{"formula": "clean P-terminated Si(001)-(2×1)", "case": "neutral Pb atom on Si's site, 2.36 nm² cell", "xc": "HSE06-D3(BJ)//r2SCAN+rVV10", "remark": "r2SCAN+rVV10 missed its lab check; includes a rearrangement of the surface", "segregation energy from the ninth atomic layer to the third atomic layer (under a dimer row) (negative if favourable) [eV]": 0.52}